Relaxed structures from a DFT study of Ca on Ga's site next to Ge on Ga's site in GaN (P63mc)

They can include metastable forms and reference structures, such as a clean host or a free molecule. Learned potentials proposed many of the starting structures, and made any amorphous part.

A periodic cell (CaGa148GeN150, charge +1, net moment 1 μB), relaxed in HSE06:
300
Lattice="15.9242 0 0 -7.9621 13.7908 0 0 0 15.534" pbc="T T T"
Ga 6.385 1.842 0
Ga 9.522 1.846 0.002
Ga 12.615 1.872 0.026
Ga -3.196 7.369 0.001
Ga 3.196 7.361 -0.001
Ga -4.768 10.094 0
Ga 4.769 10.08 0.001
Ga 6.339 12.746 0.024
Ga 3.164 12.859 -0.001
N -1.593 10.111 1.95
N 1.594 10.112 1.95
N -3.186 12.872 1.948
N 0.001 12.872 1.95
N 3.189 1.839 1.952
N 6.373 1.842 1.953
N 9.554 1.841 1.953
N 12.736 1.841 1.958
N -1.535 4.568 1.985
N 1.534 4.566 1.983
N 4.764 4.598 1.952
N 7.963 4.599 1.951
N 11.162 4.598 1.952
N -3.181 7.345 1.957
N 3.181 7.346 1.955
N 0 7.355 1.951
N 6.369 7.355 1.951
N 9.555 7.354 1.951
N -4.778 10.11 1.955
N 4.778 10.113 1.953
N 7.962 10.118 1.95
N -6.374 12.885 1.953
N 3.187 12.872 1.95
N 6.377 12.887 1.957
N -0.007 1.906 2.151
Ga 1.612 0.924 2.62
Ga 4.784 0.916 2.588
Ga 7.959 0.918 2.591
Ga 11.132 0.913 2.6
Ga 14.314 0.923 2.644
Ge 0.001 3.677 2.624
Ga 3.194 3.662 2.596
Ga 6.369 3.679 2.587
Ga 9.553 3.68 2.589
Ga 12.732 3.674 2.607
Ga 4.78 6.436 2.591
Ga 7.962 6.437 2.589
Ga 11.144 6.44 2.593
Ga -1.586 6.457 2.601
Ga 1.587 6.453 2.599
Ga -3.184 9.195 2.591
Ga -0.001 9.201 2.587
Ga 3.182 9.192 2.591
Ga 6.372 9.193 2.589
Ga 9.555 9.193 2.589
Ga 1.588 11.95 2.588
Ga 4.772 11.949 2.598
Ga -4.775 11.953 2.588
Ga -1.594 11.952 2.585
Ga 7.973 11.952 2.597
N 4.779 0.92 4.541
N 7.962 0.919 4.54
N 11.144 0.92 4.546
N -0.001 3.704 4.512
N 3.182 3.677 4.544
N 6.369 3.679 4.538
N 9.555 3.678 4.539
N 12.741 3.677 4.55
N -1.593 6.441 4.545
N 1.592 6.44 4.543
N 4.777 6.436 4.541
N 7.962 6.436 4.54
N 11.146 6.436 4.542
N -3.185 9.194 4.541
N 0 9.195 4.538
N 3.184 9.194 4.54
N 6.369 9.194 4.539
N 9.554 9.193 4.54
N -4.777 11.951 4.54
N -1.592 11.952 4.537
N 1.592 11.952 4.538
N 4.776 11.951 4.543
N 7.961 11.955 4.547
N 1.604 0.916 4.568
N 14.315 0.914 4.578
Ga 0.002 1.824 5.172
Ga 3.195 1.836 5.192
Ga 6.37 1.839 5.176
Ga 9.548 1.841 5.179
Ga 12.726 1.837 5.201
Ga -1.611 4.616 5.193
Ga 1.613 4.614 5.19
Ga 4.782 4.599 5.178
Ga 7.96 4.598 5.177
Ga 11.138 4.601 5.181
Ga -3.192 7.362 5.181
Ga 0 7.364 5.184
Ga 3.19 7.36 5.18
Ga 6.371 7.355 5.178
Ga 9.551 7.356 5.178
Ga -4.778 10.113 5.176
Ga -1.593 10.116 5.177
Ga 1.591 10.114 5.178
Ga 4.777 10.109 5.177
Ga 7.962 10.11 5.177
Ga -6.365 12.865 5.189
Ga -3.183 12.87 5.175
Ga -0.002 12.871 5.176
Ga 3.18 12.869 5.179
Ga 6.366 12.861 5.196
N -0.002 1.846 7.122
N 3.186 1.839 7.138
N 6.369 1.84 7.127
N 9.551 1.84 7.128
N 12.735 1.839 7.145
N -1.589 4.596 7.131
N 1.587 4.596 7.13
N 4.777 4.598 7.126
N 7.961 4.597 7.128
N 11.144 4.599 7.128
N -3.186 7.354 7.13
N -0.001 7.356 7.13
N 3.184 7.353 7.128
N 6.369 7.354 7.129
N 9.553 7.354 7.129
N -4.778 10.111 7.127
N -1.593 10.112 7.128
N 1.591 10.112 7.128
N 4.776 10.11 7.127
N 7.961 10.109 7.126
N -6.37 12.871 7.137
N -3.185 12.87 7.126
N -0.002 12.87 7.127
N 3.181 12.87 7.128
N 6.368 12.87 7.143
Ga 1.591 0.921 7.769
Ga 4.781 0.916 7.765
Ga 7.958 0.918 7.763
Ga 11.137 0.915 7.764
Ga 14.333 0.921 7.77
Ga 0 3.675 7.778
Ga 3.189 3.679 7.765
Ga 6.369 3.677 7.765
Ga 9.551 3.678 7.766
Ga 12.733 3.683 7.764
Ga -1.593 6.442 7.767
Ga 1.591 6.44 7.767
Ga 4.777 6.435 7.766
Ga 7.961 6.435 7.765
Ga 11.144 6.437 7.767
Ga -3.186 9.195 7.765
Ga -0.002 9.196 7.768
Ga 3.182 9.192 7.765
Ga 6.369 9.191 7.764
Ga 9.554 9.192 7.764
Ga -4.773 11.949 7.764
Ga 1.588 11.95 7.765
Ga 4.77 11.946 7.763
Ga 7.964 11.944 7.763
Ga -1.594 11.951 7.765
N 1.587 0.921 9.726
N 4.78 0.916 9.713
N 7.958 0.917 9.715
N 11.136 0.914 9.713
N 14.332 0.92 9.732
N -0.002 3.672 9.731
N 3.187 3.68 9.71
N 6.368 3.677 9.717
N 9.552 3.678 9.718
N 12.733 3.684 9.71
N -1.593 6.438 9.715
N 1.59 6.437 9.714
N 4.776 6.434 9.718
N 7.961 6.434 9.718
N 11.145 6.436 9.718
N -3.185 9.192 9.716
N -0.002 9.191 9.719
N 3.181 9.19 9.716
N 6.368 9.191 9.716
N 9.554 9.191 9.716
N -4.773 11.948 9.713
N -1.594 11.95 9.717
N 1.588 11.949 9.717
N 4.767 11.944 9.712
N 7.963 11.942 9.709
Ga 3.193 1.842 10.342
Ga 9.545 1.84 10.349
Ga 12.721 1.846 10.324
Ga -1.6 4.602 10.346
Ga 1.6 4.601 10.347
Ga 4.774 10.104 10.348
Ga -6.368 12.86 10.34
Ga 3.178 12.867 10.348
Ga 6.367 12.85 10.323
Ga 0.004 1.837 10.376
Ga 6.368 1.839 10.351
Ga 4.778 4.597 10.355
Ga 7.959 4.597 10.353
Ga 11.141 4.6 10.354
Ga -3.187 7.356 10.353
Ga -0.001 7.354 10.356
Ga 3.184 7.353 10.353
Ga 6.368 7.352 10.353
Ga 9.552 7.354 10.352
Ga -4.777 10.11 10.351
Ga -1.594 10.112 10.353
Ga 1.59 10.11 10.352
Ga 7.962 10.106 10.352
Ga -3.185 12.87 10.353
Ga -0.004 12.87 10.351
N 3.203 1.848 12.284
N 6.372 1.841 12.302
N 9.544 1.841 12.302
N 12.706 1.849 12.278
N -1.611 4.606 12.291
N 1.607 4.604 12.29
N 4.778 4.597 12.309
N 7.96 4.597 12.307
N 11.142 4.597 12.31
N -3.188 7.355 12.305
N -0.001 7.351 12.312
N 3.185 7.353 12.306
N 6.369 7.352 12.306
N 9.552 7.353 12.306
N -4.777 10.105 12.302
N -1.594 10.111 12.306
N 1.591 10.11 12.306
N 4.774 10.101 12.302
N 7.961 10.106 12.307
N -6.368 12.846 12.283
N 6.361 12.836 12.276
N -3.186 12.87 12.306
N -0.002 12.87 12.305
N 3.18 12.868 12.304
N -0.007 1.829 12.374
Ga 14.278 0.887 12.811
Ga 1.651 0.884 12.928
Ga 4.785 0.919 12.942
Ga 7.956 0.917 12.938
Ga 11.124 0.916 12.925
Ga 0 3.731 12.928
Ga 3.186 3.676 12.941
Ga 6.369 3.676 12.942
Ga 9.549 3.679 12.94
Ga 12.735 3.683 12.933
Ga -1.599 6.442 12.944
Ga 1.596 6.437 12.946
Ga 4.778 6.434 12.942
Ga 7.961 6.435 12.94
Ga 11.144 6.439 12.94
Ga -3.185 9.192 12.941
Ga -0.003 9.193 12.941
Ga 3.18 9.188 12.939
Ga 6.369 9.188 12.94
Ga 9.556 9.19 12.939
Ga -4.772 11.94 12.941
Ga -1.594 11.95 12.941
Ga 1.584 11.947 12.939
Ga 4.764 11.933 12.925
Ga 7.967 11.944 12.93
N 13.97 0.713 14.762
N 1.797 0.8 14.824
N -0.002 3.882 14.83
N 4.827 0.916 14.893
N 7.964 0.915 14.892
N 11.099 0.907 14.886
N 3.182 3.679 14.905
N 6.373 3.68 14.898
N 9.556 3.68 14.898
N 12.747 3.682 14.905
N 4.781 6.437 14.897
N 7.963 6.436 14.894
N 11.144 6.439 14.896
N -1.613 6.472 14.904
N 1.611 6.466 14.906
N -3.181 9.19 14.895
N 0 9.196 14.895
N 3.181 9.192 14.894
N 6.372 9.192 14.896
N 9.556 9.189 14.895
N -4.746 11.906 14.893
N -1.587 11.946 14.894
N 1.585 11.946 14.893
N 4.743 11.916 14.886
N 7.967 11.955 14.894
Ca -0.078 1.765 15.415
Ga 3.228 1.82 15.521
Ga -1.583 4.644 15.513
Ga 1.592 4.625 15.507
Ga 4.778 4.598 15.528
Ga 7.96 4.602 15.531
Ga 11.139 4.611 15.531
Ga 0.001 7.362 15.525
Ga 6.373 7.351 15.531
Ga 9.55 7.354 15.531
Ga -1.593 10.112 15.529
Ga 1.589 10.11 15.53
Ga 7.971 10.102 15.53
Ga -6.315 12.84 15.524
Ga -3.177 12.868 15.523
Ga -0.004 12.869 15.53

A periodic cell (CaGa148GeN150), relaxed in HSE06:
300
Lattice="15.9242 0 0 -7.9621 13.7908 0 0 0 15.534" pbc="T T T"
Ga 12.74 1.839 0
Ga 7.961 4.598 0
Ga 6.368 7.355 -0.001
Ga 4.777 10.113 0
Ga -0.007 12.868 0.003
N 9.563 1.838 1.926
N 6.347 1.852 1.924
N 4.77 4.599 1.947
N 11.15 4.599 1.947
N 3.182 7.349 1.946
N -3.181 7.359 1.946
N 9.555 7.354 1.95
N 1.593 10.088 1.924
N 7.961 10.115 1.95
N -1.6 10.152 1.936
N -3.156 12.846 1.936
N -6.365 12.874 1.946
N 3.188 12.88 1.926
N 6.372 12.874 1.947
N 0 1.838 1.951
N 3.185 1.829 1.951
N 12.739 1.839 1.952
N -1.593 4.598 1.951
N 1.589 4.596 1.95
N 7.961 4.595 1.951
N -0.009 7.361 1.951
N 6.368 7.355 1.951
N -4.78 10.112 1.95
N 4.775 10.114 1.951
N -0.072 12.831 2.015
Ga 1.588 0.92 2.591
Ga 4.783 0.936 2.59
Ga 11.144 0.918 2.589
Ga 14.33 0.92 2.59
Ga 7.95 0.987 2.585
Ga -0.002 3.677 2.587
Ga 3.183 3.678 2.588
Ga 6.363 3.688 2.591
Ga 9.557 3.678 2.591
Ga 12.738 3.677 2.59
Ga -1.594 6.432 2.591
Ga 1.592 6.435 2.588
Ga 4.775 6.435 2.588
Ga 7.96 6.435 2.589
Ga 11.145 6.434 2.587
Ga -3.207 9.181 2.596
Ga 0.017 9.191 2.59
Ga 3.19 9.184 2.591
Ga 6.367 9.194 2.589
Ga 9.545 9.189 2.589
Ga -4.8 11.94 2.596
Ge -1.648 11.921 2.565
Ga 1.644 11.909 2.584
Ga 4.779 11.954 2.591
Ga 7.959 11.953 2.588
N -1.832 11.814 4.375
N 1.59 0.922 4.542
N 4.78 0.918 4.537
N 11.146 0.92 4.542
N 14.335 0.923 4.542
N 7.96 1.175 4.459
N -0.001 3.678 4.539
N 3.18 3.678 4.54
N 6.343 3.728 4.538
N 9.579 3.727 4.538
N 12.744 3.679 4.542
N -1.592 6.433 4.542
N 1.59 6.432 4.54
N 4.778 6.436 4.538
N 7.961 6.443 4.539
N 11.146 6.439 4.537
N 3.215 9.147 4.538
N -3.216 9.151 4.537
N 0 9.197 4.537
N 6.375 9.191 4.539
N 9.548 9.191 4.539
N 1.813 11.823 4.459
N -4.83 11.948 4.537
N 4.831 11.949 4.538
N 7.964 11.95 4.537
Ga -0.002 1.843 5.179
Ga 3.183 1.841 5.178
Ga 12.737 1.838 5.177
Ga 6.369 1.894 5.174
Ga 9.56 1.889 5.171
Ga -1.59 4.594 5.179
Ga 1.588 4.595 5.177
Ga 4.764 4.612 5.182
Ga 7.962 4.603 5.172
Ga 11.158 4.611 5.181
Ga -3.192 7.334 5.183
Ga 3.192 7.337 5.182
Ga 0 7.353 5.178
Ga 6.368 7.355 5.176
Ga 9.553 7.354 5.176
Ga -4.789 10.107 5.176
Ga -1.631 10.067 5.161
Ga 1.64 10.085 5.174
Ga 4.782 10.111 5.172
Ga 7.959 10.113 5.176
Ga -6.392 12.876 5.183
Ga -3.245 12.862 5.161
Ca -0.005 12.869 5.154
Ga 3.231 12.852 5.171
Ga 6.387 12.875 5.181
N 0.001 1.84 7.131
N 3.186 1.837 7.13
N 6.37 1.845 7.134
N 9.555 1.845 7.134
N 12.74 1.84 7.132
N -1.591 4.598 7.131
N 1.591 4.597 7.13
N 4.773 4.6 7.135
N 7.962 4.598 7.129
N 11.151 4.602 7.134
N -3.184 7.354 7.134
N -0.001 7.358 7.13
N 3.185 7.35 7.135
N 6.369 7.355 7.13
N 9.555 7.356 7.13
N -4.778 10.114 7.128
N -1.596 10.122 7.115
N 1.597 10.111 7.134
N 4.778 10.113 7.129
N 7.963 10.114 7.13
N -6.371 12.873 7.134
N -3.18 12.865 7.115
N 3.19 12.87 7.134
N 6.376 12.874 7.134
N 0.001 12.873 7.38
Ga 1.593 0.921 7.767
Ga 4.785 0.917 7.761
Ga 7.964 0.929 7.811
Ga 11.143 0.918 7.765
Ga 14.331 0.921 7.767
Ga 0 3.678 7.767
Ga 3.184 3.677 7.767
Ga 6.368 3.68 7.768
Ga 9.556 3.68 7.767
Ga 12.74 3.677 7.767
Ga -1.591 6.436 7.767
Ga 1.592 6.436 7.767
Ga 4.778 6.436 7.77
Ga 7.961 6.436 7.764
Ga 11.146 6.437 7.77
Ga -3.184 9.195 7.764
Ga 0.002 9.202 7.761
Ga 3.186 9.192 7.768
Ga 6.369 9.194 7.764
Ga 9.553 9.194 7.765
Ga -4.776 11.953 7.764
Ga -1.593 11.952 7.818
Ga 1.602 11.95 7.811
Ga 4.779 11.953 7.767
Ga 7.962 11.952 7.77
N 1.591 0.92 9.72
N 4.778 0.917 9.721
N 11.146 0.92 9.725
N 14.333 0.92 9.72
N 0 3.678 9.72
N 3.183 3.678 9.72
N 6.366 3.682 9.723
N 9.557 3.683 9.723
N 12.74 3.679 9.72
N -1.593 6.435 9.72
N 1.591 6.435 9.72
N 4.778 6.436 9.722
N 7.962 6.437 9.718
N 11.146 6.438 9.722
N -3.186 9.191 9.719
N -0.002 9.196 9.721
N 3.187 9.189 9.723
N 6.371 9.194 9.718
N 9.554 9.194 9.719
N -4.781 11.953 9.719
N 4.783 11.952 9.723
N 7.963 11.951 9.722
N 7.962 0.947 9.766
N -1.617 11.939 9.768
N 1.616 11.939 9.767
Ga 0.003 12.874 10.33
Ga -0.001 1.84 10.354
Ga 3.185 1.839 10.351
Ga 6.365 1.847 10.369
Ga 9.559 1.847 10.37
Ga 12.739 1.839 10.352
Ga -1.593 4.596 10.354
Ga 1.591 4.597 10.355
Ga 4.775 4.599 10.354
Ga 7.962 4.599 10.354
Ga 11.148 4.599 10.354
Ga -3.186 7.354 10.353
Ga 0 7.356 10.351
Ga 3.185 7.353 10.354
Ga 6.37 7.356 10.354
Ga 9.553 7.355 10.354
Ga -4.778 10.113 10.352
Ga -1.597 10.105 10.37
Ga 1.596 10.106 10.369
Ga 4.778 10.113 10.354
Ga 7.961 10.113 10.354
Ga -6.372 12.872 10.353
Ga -3.195 12.873 10.37
Ga 3.194 12.872 10.37
Ga 6.371 12.872 10.355
N -0.001 1.839 12.308
N 3.181 1.84 12.306
N 6.364 1.842 12.323
N 9.557 1.842 12.323
N 12.742 1.841 12.306
N -1.593 4.597 12.308
N 1.591 4.596 12.308
N 4.774 4.598 12.308
N 7.961 4.599 12.307
N 11.148 4.598 12.308
N -3.186 7.354 12.308
N -0.001 7.352 12.306
N 3.184 7.353 12.308
N 6.369 7.355 12.308
N 9.553 7.355 12.308
N -4.78 10.113 12.308
N -1.595 10.106 12.323
N 1.592 10.108 12.323
N 4.778 10.112 12.307
N 7.961 10.113 12.308
N -6.372 12.872 12.308
N -3.193 12.874 12.323
N 0 12.872 12.305
N 3.189 12.873 12.323
N 6.371 12.872 12.308
Ga 1.59 0.92 12.941
Ga 4.77 0.924 12.942
Ga 7.962 0.916 12.941
Ga 11.152 0.923 12.943
Ga 14.331 0.92 12.942
Ga -0.001 3.677 12.943
Ga 3.183 3.679 12.942
Ga 6.368 3.684 12.942
Ga 9.554 3.682 12.944
Ga 12.739 3.677 12.942
Ga -1.593 6.434 12.941
Ga 1.592 6.434 12.942
Ga 4.777 6.436 12.942
Ga 7.96 6.436 12.943
Ga 11.145 6.435 12.942
Ga -3.191 9.19 12.941
Ga 0 9.186 12.942
Ga 3.189 9.191 12.942
Ga 6.369 9.193 12.943
Ga 9.551 9.193 12.942
Ga -4.784 11.95 12.942
Ga 4.781 11.95 12.944
Ga -1.589 11.955 12.928
Ga 1.588 11.954 12.941
Ga 7.96 11.952 12.942
N 1.59 0.92 14.895
N 4.769 0.919 14.896
N 7.959 0.912 14.908
N 11.151 0.923 14.89
N 14.331 0.92 14.895
N -0.002 3.677 14.896
N 3.183 3.677 14.896
N 6.368 3.683 14.892
N 9.552 3.682 14.894
N 12.739 3.677 14.895
N -1.594 6.434 14.895
N 1.59 6.435 14.896
N 4.776 6.436 14.894
N 7.961 6.436 14.897
N 11.145 6.436 14.895
N -3.19 9.192 14.898
N -0.005 9.188 14.896
N 3.189 9.19 14.892
N 6.369 9.193 14.897
N 9.552 9.193 14.896
N -4.782 11.949 14.899
N 4.78 11.949 14.894
N -1.594 11.952 14.894
N 1.584 11.954 14.908
N 7.961 11.951 14.895
Ga -0.003 1.839 15.532
Ga 3.178 1.84 15.531
Ga 6.362 1.847 15.517
Ga 9.561 1.842 15.519
Ga -1.594 4.595 15.532
Ga 1.59 4.596 15.531
Ga 4.775 4.599 15.531
Ga 11.146 4.596 15.531
Ga -3.187 7.349 15.528
Ga -0.002 7.349 15.531
Ga 3.185 7.353 15.531
Ga 9.552 7.353 15.531
Ga -4.784 10.11 15.53
Ga -1.595 10.109 15.494
Ga 1.595 10.104 15.517
Ga 7.959 10.113 15.531
Ga -6.376 12.874 15.528
Ga -3.19 12.872 15.494
Ga 3.19 12.876 15.519
Ga 6.368 12.872 15.531

A periodic cell (CaGa148GeN150, charge +1, net moment 1 μB), relaxed in DD-r2SCAN (18.4% exact exchange):
300
Lattice="15.8551 0 0 -7.9275 13.7309 0 0 0 15.4707" pbc="T T T"
Ga 6.358 1.835 0.002
Ga 9.481 1.839 0.004
Ga 12.557 1.867 0.029
Ga 7.926 4.584 -0.001
Ga 11.092 4.593 -0.001
Ga -3.182 7.339 0.003
Ga 3.183 7.331 0.002
Ga 6.347 7.321 -0.001
Ga 9.51 7.323 -0.001
Ga 4.748 10.038 0.003
Ga -4.746 10.051 0.003
Ga 7.937 10.059 -0.001
Ga 6.313 12.687 0.028
Ga 3.151 12.804 0.001
N 3.177 1.833 1.947
N 6.347 1.836 1.948
N 9.514 1.835 1.947
N 4.744 4.58 1.946
N 7.929 4.581 1.945
N 11.114 4.579 1.946
N 0.001 7.324 1.945
N 3.169 7.315 1.95
N 6.343 7.325 1.945
N 9.514 7.324 1.945
N -4.756 10.067 1.949
N -1.586 10.069 1.944
N 1.588 10.069 1.944
N 4.758 10.071 1.947
N 7.929 10.076 1.944
N -6.345 12.83 1.948
N -3.171 12.817 1.942
N 0.002 12.818 1.944
N 3.174 12.818 1.944
N 12.682 1.835 1.953
N 1.529 4.548 1.977
N -1.528 4.551 1.979
N -3.167 7.315 1.951
N 6.351 12.833 1.951
N -0.006 1.899 2.146
Ga 1.607 0.921 2.611
Ga 4.765 0.914 2.579
Ga 7.926 0.916 2.583
Ga 11.085 0.91 2.592
Ga 14.253 0.921 2.636
Ga 3.182 3.648 2.588
Ge 0.002 3.663 2.616
Ga 6.342 3.664 2.579
Ga 9.513 3.666 2.581
Ga 12.678 3.66 2.6
Ga -1.579 6.431 2.593
Ga 1.581 6.427 2.59
Ga 4.76 6.41 2.583
Ga 7.928 6.411 2.581
Ga 11.097 6.413 2.585
Ga -3.169 9.157 2.583
Ga 0 9.162 2.579
Ga 3.17 9.154 2.583
Ga 6.346 9.154 2.581
Ga 9.515 9.155 2.581
Ga -4.753 11.902 2.58
Ga -1.586 11.901 2.576
Ga 1.582 11.899 2.579
Ga 4.752 11.899 2.59
Ga 7.94 11.902 2.59
N 4.759 0.917 4.524
N 7.928 0.916 4.524
N 11.097 0.918 4.529
N 0 3.689 4.496
N 3.169 3.663 4.528
N 6.342 3.664 4.522
N 9.514 3.664 4.522
N 12.687 3.662 4.533
N -1.585 6.414 4.529
N 1.586 6.414 4.527
N 4.757 6.41 4.524
N 7.928 6.41 4.523
N 11.099 6.41 4.525
N -3.17 9.156 4.524
N 0.001 9.157 4.522
N 3.171 9.156 4.524
N 6.343 9.155 4.523
N 9.513 9.155 4.523
N -4.756 11.901 4.524
N -1.584 11.901 4.52
N 1.586 11.901 4.522
N 4.757 11.901 4.527
N 7.927 11.905 4.531
N 1.598 0.913 4.551
N 14.254 0.911 4.562
Ga 0.003 1.818 5.154
Ga 3.182 1.83 5.173
Ga 6.344 1.833 5.158
Ga 9.507 1.834 5.16
Ga 12.672 1.831 5.183
Ga -1.602 4.598 5.175
Ga 1.607 4.596 5.172
Ga 4.762 4.581 5.159
Ga 7.927 4.58 5.158
Ga 11.091 4.583 5.162
Ga -3.177 7.331 5.163
Ga 0.001 7.334 5.165
Ga 3.177 7.329 5.161
Ga 6.344 7.325 5.159
Ga 9.511 7.326 5.16
Ga -4.756 10.071 5.158
Ga -1.585 10.073 5.159
Ga 1.585 10.072 5.159
Ga 4.757 10.067 5.159
Ga 7.928 10.068 5.158
Ga -6.336 12.811 5.171
Ga -3.168 12.816 5.157
Ga -0.001 12.816 5.158
Ga 3.167 12.814 5.161
Ga 6.34 12.807 5.178
N -0.001 1.839 7.096
N 3.173 1.833 7.111
N 6.342 1.833 7.1
N 9.51 1.834 7.101
N 12.681 1.833 7.119
N -1.581 4.578 7.105
N 1.581 4.577 7.103
N 4.757 4.579 7.1
N 7.927 4.579 7.101
N 11.097 4.58 7.101
N -3.171 7.323 7.103
N 0 7.326 7.103
N 3.171 7.323 7.102
N 6.342 7.324 7.102
N 9.513 7.324 7.102
N -4.757 10.069 7.1
N -1.585 10.07 7.101
N 1.585 10.069 7.101
N 4.756 10.068 7.1
N 7.927 10.067 7.099
N -6.341 12.817 7.111
N -3.17 12.816 7.099
N -0.001 12.816 7.1
N 3.168 12.815 7.101
N 6.341 12.816 7.116
Ga 1.585 0.918 7.74
Ga 4.761 0.914 7.736
Ga 7.925 0.916 7.734
Ga 11.089 0.913 7.735
Ga 14.272 0.919 7.742
Ga 0.001 3.661 7.749
Ga 3.176 3.664 7.736
Ga 6.342 3.663 7.736
Ga 9.51 3.664 7.737
Ga 12.678 3.668 7.736
Ga -1.585 6.416 7.739
Ga 1.585 6.414 7.738
Ga 4.758 6.409 7.737
Ga 7.927 6.409 7.736
Ga 11.097 6.411 7.738
Ga -3.171 9.156 7.736
Ga -0.001 9.157 7.739
Ga 3.169 9.154 7.736
Ga 6.342 9.153 7.735
Ga 9.514 9.154 7.735
Ga -4.752 11.899 7.735
Ga -1.586 11.901 7.736
Ga 1.582 11.899 7.736
Ga 4.75 11.896 7.734
Ga 7.931 11.894 7.734
N 1.581 0.918 9.689
N 4.76 0.913 9.676
N 7.925 0.915 9.677
N 11.088 0.912 9.676
N 14.271 0.917 9.696
N -0.001 3.658 9.695
N 3.174 3.666 9.673
N 6.342 3.663 9.679
N 9.512 3.663 9.68
N 12.679 3.67 9.673
N -1.585 6.411 9.678
N 1.584 6.411 9.677
N 4.756 6.408 9.68
N 7.927 6.408 9.68
N 11.098 6.409 9.681
N -3.17 9.154 9.678
N -0.001 9.153 9.682
N 3.168 9.152 9.679
N 6.342 9.153 9.679
N 9.513 9.153 9.679
N -4.752 11.897 9.675
N -1.586 11.899 9.679
N 1.582 11.898 9.679
N 4.747 11.893 9.675
N 7.93 11.892 9.672
Ga 0.005 1.831 10.337
Ga 3.18 1.836 10.302
Ga 6.341 1.832 10.312
Ga 9.504 1.833 10.309
Ga 12.665 1.84 10.284
Ga -1.593 4.584 10.307
Ga 1.594 4.582 10.307
Ga 4.758 4.578 10.316
Ga 7.925 4.578 10.314
Ga 11.093 4.582 10.315
Ga -3.172 7.326 10.313
Ga 0 7.324 10.317
Ga 3.171 7.322 10.313
Ga 6.342 7.322 10.313
Ga 9.512 7.324 10.313
Ga -4.755 10.068 10.311
Ga -1.587 10.07 10.314
Ga 1.584 10.068 10.313
Ga 4.754 10.061 10.309
Ga 7.928 10.063 10.312
Ga -6.339 12.806 10.301
Ga -3.17 12.815 10.314
Ga -0.003 12.815 10.312
Ga 3.165 12.812 10.309
Ga 6.34 12.795 10.283
N 3.19 1.842 12.236
N 12.651 1.843 12.23
N -1.603 4.588 12.243
N 1.601 4.585 12.242
N -6.34 12.792 12.235
N 6.334 12.781 12.228
N -0.006 1.823 12.328
N 6.345 1.834 12.254
N 9.503 1.835 12.254
N 4.759 4.578 12.261
N 7.927 4.579 12.259
N 11.095 4.579 12.262
N -3.174 7.325 12.257
N 0 7.32 12.264
N 3.172 7.322 12.258
N 6.342 7.322 12.258
N 9.512 7.322 12.258
N -4.755 10.062 12.254
N -1.586 10.068 12.258
N 1.585 10.067 12.258
N 4.754 10.058 12.254
N 7.927 10.064 12.259
N -3.171 12.816 12.258
N -0.001 12.816 12.257
N 3.167 12.813 12.257
Ga 14.217 0.885 12.756
Ga 1.645 0.882 12.878
Ga 4.765 0.917 12.893
Ga 7.921 0.915 12.888
Ga 11.076 0.913 12.875
Ga 0.001 3.717 12.878
Ga 3.174 3.661 12.892
Ga 6.343 3.662 12.891
Ga 9.508 3.664 12.89
Ga 12.681 3.669 12.883
Ga -1.591 6.415 12.895
Ga 1.59 6.411 12.897
Ga 4.758 6.408 12.891
Ga 7.927 6.408 12.89
Ga 11.097 6.412 12.889
Ga 3.167 9.149 12.889
Ga 6.342 9.15 12.889
Ga -3.171 9.154 12.891
Ga -0.002 9.154 12.891
Ga 9.516 9.152 12.889
Ga -4.751 11.89 12.891
Ga -1.587 11.899 12.891
Ga 1.578 11.896 12.889
Ga 4.744 11.882 12.876
Ga 7.934 11.894 12.879
N 13.905 0.707 14.701
N 1.793 0.797 14.765
N 4.807 0.914 14.835
N 7.93 0.912 14.833
N 11.052 0.905 14.827
N 3.17 3.664 14.847
N 6.346 3.666 14.839
N 9.516 3.665 14.84
N 12.693 3.667 14.846
N -0.001 3.87 14.772
N -1.606 6.445 14.846
N 1.606 6.44 14.847
N 4.762 6.411 14.839
N 7.929 6.41 14.836
N 11.097 6.413 14.837
N -3.166 9.152 14.836
N 0 9.157 14.837
N 3.168 9.153 14.835
N 6.345 9.154 14.838
N 9.516 9.15 14.836
N -4.724 11.855 14.834
N -1.579 11.896 14.835
N 1.579 11.896 14.835
N 4.723 11.865 14.828
N 7.934 11.905 14.835
Ca -0.082 1.755 15.351
Ga 1.587 4.606 15.448
Ga 3.215 1.814 15.461
Ga -1.576 4.626 15.453
Ga 4.759 4.58 15.468
Ga 0.002 7.332 15.465
Ga -1.585 10.07 15.468
Ga 1.582 10.067 15.469
Ga -6.286 12.786 15.464
Ga -3.163 12.814 15.463
Ga -0.004 12.814 15.469
